With vdW-DF3-opt2, we obtain for the neutral Sb vacancy in Ca2MgSbBi (Cmc21, no. 36) (30-atom supercell, referenced to the pure elements) (remark: doubtful: it includes the strain energy of another functional's geometry) a formation enthalpy of 3.6 eV.
Calculations on the neutral Ta vacancy in Zr2TaGe2 (P4/mbm, no. 127) (40-atom supercell, referenced to the pure elements) with HSE (remark: doubtful: it includes the strain energy of another functional's geometry) yield a formation enthalpy of 2.8 eV.
Calculations on the neutral Zn vacancy in Ag9Zn2Ga (P4/mmm, no. 123) (24-atom supercell, referenced to the pure elements) with r²SCAN yield a formation enthalpy of 0.6 eV.
Calculations on the neutral Ti vacancy (site 4 of 4) in Ti6InBi (Amm2, no. 38) (32-atom supercell, referenced to the pure elements) with GGA-PBEsol yield a formation enthalpy of 1.4 eV.
With PET-OMat-S (machine-learned potential), we obtain for a neutral Al vacancy (site 5 of 6) in Al2O3 (Pm) (30-atom cell, Al-rich) a formation enthalpy of 11.1 eV.
With r²SCAN, we obtain for the neutral Sb vacancy (site 1 of 2) in ordered KSbSe0.5Te1.5 (P1, no. 1) (32-atom supercell, referenced to the pure elements) (remark: doubtful: it includes the strain energy of another functional's geometry) a formation enthalpy of 1.9 eV.
With r2SCAN+rVV10, we obtain for a neutral Pd-on-P antisite in ScPdP (Pnma) (24-atom cell, from the pure elements) a formation enthalpy of 2.6 eV.
With PET-OMat-S (machine-learned potential), we obtain for the neutral Sr vacancy in SrIrIn6 (Pmma, no. 51) (32-atom supercell, referenced to the pure elements) a formation enthalpy of 1.9 eV.
Calculations on the neutral Zn vacancy in RuCu3Zn4 (P4/mmm, no. 123) (32-atom supercell, referenced to the pure elements) with AM05 (remark: doubtful: it includes the strain energy of another functional's geometry) yield a formation enthalpy of 2.2 eV.
With HSE, we obtain for a neutral Au-on-In antisite defect (site 4 of 4) in Au5Ag3In6Sn2 (Pmm2, no. 25) (32-atom supercell, referenced to the pure elements) (remark: doubtful: it includes the strain energy of another functional's geometry) a formation enthalpy of 0.6 eV.
Calculations on a neutral As-on-Nb antisite defect in AsNbO4 (Pc, no. 7) (24-atom supercell, referenced to the pure elements) with MACE-MPA-0+D3(BJ) (machine-learned potential) yield a formation enthalpy of 5.6 eV.
With r²SCAN, we obtain for a neutral native Fr interstitial in Fr2WF6 (Fm-3m, no. 225) (36-atom supercell, referenced to the pure elements) a formation enthalpy of 0.2 eV.
With r²SCAN, we obtain for the neutral Fe vacancy (site 1 of 5) in Fe7Co (Pmmm, no. 47) (32-site supercell, μ_Co at the Co-rich limit) a formation enthalpy of 1.9 eV.
Calculations on a neutral Ti-on-Au antisite defect in Ti4AuAg (P4/mmm, no. 123) (24-atom supercell, referenced to the pure elements) with PET-MAD-S 1.6 (machine-learned potential) yield a formation enthalpy of 1.5 eV.
Calculations on a neutral Te interstitial in CdGeTeO6 (P312) (27-atom cell, from the pure elements) with MACE-MPA-0 (machine-learned potential) yield a formation enthalpy of 4.6 eV.
With GGA-PBEsol, we obtain for a neutral Hf-on-In antisite defect in Hf3Zr3In (P63/m, no. 176) (28-atom supercell, referenced to the pure elements) a formation enthalpy of 0.5 eV.
Calculations on a neutral H interstitial in CdHgZn4S6 (P3m1, no. 156) (36-atom supercell, referenced to the pure elements) with GGA-PBEsol yield a formation enthalpy of 2.0 eV.
With r2SCAN+SOC, we obtain for the neutral Ti vacancy (13-fold site) in Ti3TaC (C2/m, no. 12) (30-atom supercell, referenced to the pure elements) (remark: doubtful: it includes the strain energy of another functional's geometry) a formation enthalpy of 3.2 eV.
With GGA-PBEsol, we obtain for a neutral native Pd interstitial in BaPt4Pd8 (C2/m, no. 12) (26-atom supercell, referenced to the pure elements) a formation enthalpy of 1.6 eV.
Calculations on the neutral N vacancy (site 2 of 3) in Zr7CN6 (C2/m, no. 12) (42-atom supercell, referenced to the pure elements) with SOGGA (remark: doubtful: it includes the strain energy of another functional's geometry) yield a formation enthalpy of 3.2 eV.
Calculations on a neutral native Te interstitial in Sc5Te2 (Cmcm, no. 63) (28-site supercell, μ_Sc at the Sc-rich limit) with HSE (remark: doubtful: it includes the strain energy of another functional's geometry) yield a formation enthalpy of 4.6 eV.
With AM05, we obtain for a neutral Ni-on-In antisite defect (site 1 of 2) in NiIn2Te4 (I-4, no. 82) (35-atom supercell, referenced to the pure elements) (remark: doubtful: it includes the strain energy of another functional's geometry) a formation enthalpy of 0.9 eV.
With HSE, we obtain for a neutral Cu interstitial in SnGe4O9 (C2) (28-atom cell, from the pure elements) (remark: doubtful: it includes the strain energy of another functional's geometry) a formation enthalpy of 1.9 eV.
With LDA, we obtain for a neutral Y-on-Ga antisite defect (site 1 of 3) in MgY4Ga3 (P4/mmm, no. 123) (32-atom supercell, referenced to the pure elements) (remark: doubtful: it includes the strain energy of another functional's geometry) a formation enthalpy of 2.0 eV.